First-principles data

| Formula | System | Functional | Remark | C 1s core-level binding energy (CLBE, from the surface's pre-adsorption vacuum level, aligned to one measured peak) [eV] |
|---|---|---|---|---|
| OH-terminated α-cristobalite SiO$_{2}$(101) bearing 4.9 single Si–OH groups per square nanometer | C atom (in C6H17HfN2; bonded to 3 H and C; one of 2 alike) of the adsorbed product of the step O-Hf(NEtMe)3* + H2 → O-HfH(NEtMe)2* + HNEtMe (earlier: Hf(NEtMe)4 binds at O-H and loses NEtMe as HNEtMe), surface coverage 0.61 nm⁻² | HSE06 ΔSCF on r2SCAN+rVV10 geometries | its lab check passed, but had no case like this; the product may have lower forms | 289.75 |